Simulation summary

According to r²SCAN on HSE06 geometries, a pair made of fluorine at the oxygen position and strontium at the lanthanum position (F$_{O}$–Sr$_{La}$) in hexagonal La$_{2}$O$_{3}$ (charge +1, spin 1/2, on the O site with 6 La at a mean 2.73 Å, about C1 symmetry, nucleus: La with 7 O at 2.31 to 2.81 Å, 2.81 Å from the atom with the most spin) (remark: a lower, rearranged state exists; the isotropic part lacks core polarization) has an isotropic ¹³⁹La hyperfine coupling a of -23.2 MHz and an axial ¹³⁹La hyperfine coupling b (A∥ = a + 2b) of 4.47 MHz.